Simulation summary

## atomic H adsorbed on Co(0001), with a full layer of H in fcc hollows, coverage 1.19 per nm²
RPBE results
shortest bond from adsorbate H to surface Co: 1.74 Å